First-principles data

With TM, we obtain for the (100) surface plane of Ti2NbZn in I4/mmm (d_slab = 5.9 Å) a density of states within about 0.2 eV of the Fermi level of 1.329 states/eV per atom.